DFT results

compound & space group & system & theory & electron work function [eV] \\
\hline
Hf4NiSn & P4/mcc & (101) surface, 6.3 Å film & r²SCAN & 3.83 \\
Rh$_{2}$Pt$_{3}$(001) & I4/mmm, #139 & 9.7 Å film & r²SCAN & 5.65 \\
Ca$_{3}$Pd$_{4}$Bi$_{2}$(110) & C2/m, #12 & 8.4 Å film & GGA-PBEsol & 3.57 \\
ZrAgZn$_{2}$(110) & Fm$\bar{3}$m, #225 & 11.3 Å film & r2SCAN+SOC & 4.30 \\